* MgNaP in P4/nmm: NEVPT2 E(⁴T_1(F)) of Co²⁺ 0.645 eV, energy of the ⁴T_1(⁴P) absorption band of Co²⁺ 2.18 eV
* stannite-type InZn2CuSe4: NEVPT2 E(⁴T_1(F)) of Co²⁺ 0.794 eV, energy of the ⁴T_1(⁴P) absorption band of Co²⁺ 2.33 eV
* CdHgAsI in Pmma: NEVPT2 E(⁴T_1(F)) of Co²⁺ 0.569 eV, energy of the ⁴T_1(⁴P) absorption band of Co²⁺ 2.21 eV
* AlMg2AgTe4 in I-42m: NEVPT2 E(⁴T_1(F)) of Co²⁺ 0.691 eV, energy of the ⁴T_1(⁴P) absorption band of Co²⁺ 2.27 eV